Simulation summary

r2SCAN-D4//ωB97X-D3(BJ) run on intermediate of the gas-phase ligand exchange Zr(N(CH3)2)4 + AlH3 → ZrH(N(CH3)2)3 + AlH2(N(CH3)2), 2S+1 = 1, both reactant-side and product-side bonds present (remark: not checked against measurements) finished: H − H(separated reactants) at 298 K = -169.3 kJ/mol
binary-encounter-Bethe (BEB) theory on Hartree-Fock orbitals with an ωB97M-V threshold run on gaseous La(OH)(OiPr)2, name: hydroxodiisopropoxolanthanum (remark: not checked against measurements) finished: rate coefficient for ionization by electron impact (Maxwell–Boltzmann distribution, k_BT_e = 2 eV) = 7e-16 m³/s, rate coefficient for ionization by electron impact (Maxwell–Boltzmann distribution, k_BT_e = 3 eV) = 5.3e-15 m³/s, rate coefficient for ionization by electron impact (Maxwell–Boltzmann distribution, k_BT_e = 5 eV) = 3.4e-14 m³/s, rate coefficient for ionization by electron impact (Maxwell–Boltzmann distribution, k_BT_e = 10 eV) = 1.8e-13 m³/s
HSE06 on r2SCAN geometries run on non-crystalline Ga-Zn oxide of metal composition Ga:Zn = 2:1, O atom (bonded to 2 Ga and 2 Zn at 1.88 to 2.14 Å), sample 6, generated by quenching, no defect introduced (remark: such values missed their lab check; a learned potential made the glass) finished: C_Q (e²qQ/h) of ¹⁷O = -4.17 MHz
RPBE run on In diffusing along the Ir(111)/TiN(111) CSL interface (Ti termination), coincidence-site match of 16:13 surface cells, θ = 13.9°, TiN strain 0.8%, 0.8% (remark: the same calculation in r2SCAN missed its lab check; an idealized interface; metastable, as the host can rebuild around the defect) finished: ΔE(In_Ir–V_Ir) vs. the lowest-energy In configuration there = 0.93 eV
RPBE//rev-vdW-DF2 run on Mo(N(CH3)2) adsorbed on Si-terminated Mo3Si(110) precovered with 14.8 Si per nm², supercell area of 1.35 nm² (remark: the same calculation in rev-vdW-DF2 missed its lab check on clean surfaces; the layer has a lower arrangement that the search missed) finished: formation energy taking Mo(s), CH4(g), NH3(g) and H2(g) as the reference states = 1.83 eV, E_ads − E_ads(clean surface), positive if weaker = -0.90 eV
HSE06 on r2SCAN geometries run on melt-quenched amorphous InGaZnO4 (quench rate 3 K/ps), O atom (bonded to 2 In and 1 Ga; 3.15 Å from the defect) at an O vacancy (charge +2; the missing O was bonded to 1 Ga and 2 Zn; nearest metals Zn at 2.2 Å, Ga at 2.7 Å, Zn at 2.8 Å, Zn at 3.0 Å and Ga at 3.5 Å) (remark: such values missed their lab check; a learned potential made the glass; includes a lasting rearrangement of the glass) finished: C_Q (e²qQ/h) of ¹⁷O = 4.33 MHz
DD-PBE0 on HSE06 geometries run on germanium (Ge), platinum on a lattice site (PtGe), at the measured lattice, charge -1, spin 1/2, about Cs symmetry, nucleus: Pt with 4 Ge at 2.37 to 2.39 Å, part of the defect and with the most spin (remark: transition-metal guests' couplings missed their lab check; sensitive to the k-mesh; rough, as it's sensitive to the k-mesh; the orbital term is left out, and may be large) finished: axial component (A∥ − A_iso)/2 of the ¹⁹⁵Pt hyperfine tensor = 181 MHz
r2SCAN+rVV10 run on (101)-oriented alpha-cristobalite SiO2 with 4.9 Q3 Si-OH surface sites per nm², band of the Hf-O stretch of OH bonded to Hf (mixed with the bend of OH bonded to Hf; the 2nd highest in wavenumber of 3 such; one mode per cell) at the reacting site before the step Hf-O-H* + SiCl4 → Hf-O-SiCl3* + HCl (earlier: HfCl4 binds at O-H and loses Cl as HCl, then H2O replaces the grafted group's Cl with OH, releasing HCl (three times)), 1.6 nm² surface cell (remark: less sure, as it couples to atoms that were held) finished: fraction of the band's vibrational character from the assigned motion = 52 %
r2SCAN run on indium monophosphide (InP), indium-on-phosphorus antisite (InP), total magnetic moment 1 μB for q = -1 and 0 μB for q = -2 (remark: one charge would lose its carrier to a band; this method missed its lab check) finished: transition level ε(-1/-2) measured from the VBM = 1.07 eV, transition level ε(-1/-2) measured down from the CBM = -0.04 eV
RPBE on r2SCAN geometries run on molybdenum hemicarbide (Mo2C) (Pbcn), magnesium diffusion by exchange with a vacancy, replacing molybdenum, paired with a molybdenum vacancy, with a < c < b (remark: not checked against measurements) finished: solute–vacancy binding enthalpy at 0 K (positive when the pair is bound) = 0.22 eV
HSE06 run on O on N's site beside O on N's site in free-standing monolayer h-BN (remark: depends on the cell's size; a lower bound, as the guest's own compounds aren't counted; not checked against measurements) finished: E_f (q = 0, B-rich, μ_O from O2 gas) = -4.46 eV, E_f (q = 0, N-rich, μ_O from O2 gas) = 0.88 eV
r2SCAN+rVV10 run on perovskite-phase BaTiO3 with 1 zinc and 2 niobium co-substituted for titanium in every 8 formula units, lowest-energy configuration found, zero stress, space group Cm, pseudocubic axes with a ≤ b ≤ c (remark: this method missed its lab check; the cell is polar, so this may be a frozen ferroelectric's response) finished: soft-mode frequency along the a axis = 94 cm⁻¹, soft-mode frequency along the b axis = 135 cm⁻¹, frequency of the soft mode polarized along c = 135 cm⁻¹, soft-mode fraction of the ionic dielectric tensor component ε_ion,aa = 0.69, relative contribution of the soft mode to the lattice dielectric constant along b = 0.12, soft-mode dielectric strength normalised to the sum over all polar phonons (E ∥ c) = 0.12
r2SCAN+rVV10 run on (100) LiF, reaction Li(PEt3)* + F* → Li vacancy + LiF(PEt3)(g) at a top Li atom (originally bonded to 5 F), 1.18 nm² supercell (remark: not checked against measurements) finished: desorption energy of the etching product = 3.94 eV
r2SCAN run on C (Fd-3m), Pt on C's site, net spin 0 μB at charge +2 and 1 μB at charge +1 finished: ΔQ (+2/+1) = 1.51 amu^½ Å, max. atomic displacement, +2/+1 = 0.11 Å
r2SCAN run on GaN (P63mc), Cd on Ga's site at the threading edge (a-type) dislocation, Burgers vector 1/3⟨11-20⟩, line along [0001], glide plane (1-100), core structure: 8 ring, one defect per 10.4 Å of line (remark: this method missed its lab check in Si; the clean core has a lower form, which was corrected for) finished: segregation energy to the dislocation with EF at VBM + 0.5 eV, sign chosen so that positive means attraction = 2.22 eV, segregation energy to the dislocation with EF at VBM + 2.03 eV, sign chosen so that positive means attraction = 2.00 eV
RPBE run on C substituting for Si at the coincidence interface of B20 CoSi(001) with bcc Ta(110), one solute atom per 1.15 nm², matched at 6:15 surface cells, rotated by 1°, Ta strained by 2.7% and -3.2% (remark: the same calculation in r2SCAN missed its lab check; an idealized interface, with no sites tried inside the Ta; a lower structure may exist; a lower, rearranged form isn't counted; the interface was relaxed in a higher electronic state; the host has moments that may be an artifact; the conductor would break within itself first) finished: Rice-Wang change in cleavage work per impurity atom (negative when embrittling), impurity left on the CoSi side of the cleaved interface = 1.34 eV
DD-PBE0 on HSE06 geometries run on hafnium(IV) oxide (HfO2) (Pca21), nitrogen substituting for oxygen adjacent to zirconium substituting for hafnium (NO–ZrHf), charge 0, spin 1/2, on the O site with 3 Hf at a mean 2.10 Å, about C1 symmetry, nucleus: Hf with 6 O at 2.04 to 2.26 Å and 1 N at 2.18 Å, 2.18 Å from the atom with the most spin (remark: the electron may be partly the host's own) finished: Voronoi spin population of the atom = -0.006 electrons
r2SCAN+rVV10 run on β-Si3N4(0001) with 6.0 F and 6.0 NH per nm², etch step (*N)2(*NH)SiF + COF2(g) → (*N)2SiF2 + *NH(COF) (COF2 breaking the Si-N back bond (to *NH)), 1.50 nm² cell finished: outward dipole moment of the cell at the TS relative to the unreacted surface = -0.34 e Å, dipole change Δμ per cell along the outward surface normal (adsorbed-product state minus starting surface) = -0.34 e Å
PBE0-D3(BJ)//ωB97X-D3(BJ) run on the gas-phase protolysis MoO2F2 + H2O2 → MoO2(OOH)F + HF (remark: the same calculation in ωB97M-V missed its lab check on activation energies) finished: activation enthalpy ΔH‡ at 298 K for the singlet pathway from isolated reactants = 24.3 kJ/mol
HSE06 at r2SCAN's lattice run on cadmium(II) telluride (CdTe), phosphorus substituting for tellurium adjacent to a vacancy on the cadmium sublattice (PTe–VCd), charge -2, C3v symmetry, local vibrational mode: the 2nd highest of 2 (remark: may lie within the host's longitudinal optical band) finished: harmonic vibrational frequency (64-site supercell, single k-point) = 165 cm⁻¹
r2SCAN run on near-interface As-Ga3 dangling bond for HfO2 on GaAs(110), 1.2 Å into the GaAs from interface 2, the lower (110) face of GaAs against HfO2, total charge 0, reaction: As• + NH3 → As-NH2 + H (remark: one path at one site in one model; the released atom ends up bonded, not free; not checked against measurements) finished: energy difference between final and initial states, E_f − Ei = 1.91 eV
r2SCAN run on regular Si–Si bond with a single additional F atom, near the SiO2/Si-strained Si0.75Ge0.25(001) interface, in the Si0.75Ge0.25, 1.5 Å away from interface 1 (remark: one site in one model; the passivant doesn't stay bonded at the defect; the defect moves or rebonds away from this site; its depth differs with its charge; not checked against measurements) finished: energy released on binding a free F atom, with the defect in charge state 0 both before and after = 4.62 eV, binding energy with respect to free atomic fluorine (positive if favorable) for a Fermi level at the Si0.75Ge0.25 valence band edge = 4.62 eV, binding energy with respect to free atomic fluorine for a mid-gap Fermi level in Si0.75Ge0.25 (positive means favourable) = 4.62 eV, BE w.r.t. free F atom (positive = bound, EF at Si0.75Ge0.25 CB edge) = 4.74 eV
rev-vdW-DF2//r2SCAN+rVV10 run on (2×4) mixed-dimer phase of the bare GaP(001) surface, reaction Ga(C2H5)3(g) → Ga(C2H5)2* + C2H5* (dissociative adsorption; Ga(C2H5)2 goes to the P atom and C2H5 to the Ga atom) at the two atoms of one dimer (bare Ga and bare P), 2.36 nm² supercell (remark: not checked against measurements) finished: E_ads before reaction (negative = bound) = -0.96 eV, product energy referenced to the separated reactants = -1.41 eV
HSE06 on r2SCAN geometries run on non-crystalline In-Zn oxide of metal composition In:Zn = 5:1, O atom (bonded to 3 In at 2.13 to 2.21 Å), sample 4, generated by quenching, no defect introduced (remark: such values missed their lab check; a learned potential made the glass) finished: C_Q (e²qQ/h) of ¹⁷O = -2.38 MHz